Calculated properties

With HISS, we obtain for a Si dangling bond (backed by three O) near the interface of SiO2 on the polar faces of 4H-SiC (4.6 Å into the amorphous SiO2 from interface 1, the Si face, (0001), of 4H-SiC against SiO2, total charge 0, reaction: Si• + HCl → Si-Cl + H) (remark: one path at one site in one model; a higher saddle may be missing; not checked against measurements) an energy of the transition state relative to the neutral dangling bond alone and HCl in the gas of 0.60 eV.
With r2SCAN+rVV10, we obtain for a near-interface Si dangling-bond defect backed by one Si and two O in SiO2 on Si(001) (model 2) (0.9 Å into the amorphous SiO2 from interface 1, total charge 0, reaction: Si• + HCl → Si-Cl + H) (remark: one path at one site in one model; a route with other bond changes is lower; not checked against measurements) an energy of the transition state relative to the neutral dangling bond alone and HCl in the gas of 0.21 eV.